Calculated properties

- GeH4 adsorbed on GaN(0001), with NH2 on three in four of the top Ga atoms and NH3 on the rest, coverage 0.95 per nm², intact: ωB97M-V//r²SCAN+rVV10 (remark: not checked against measurements; the slab has an unscreened polarization field) adsorption energy (negative if bound) -0.24 eV